Within GGA-PBE, a 2D form of tin sulfide SnS is found to have an average in-plane Young's modulus Y_2D of 26.32 N/m. delta-MoC was studied in optB86b-vdW (remark: without LO-TO splitting), where its ω_max(Γ) equals 390 cm^-1.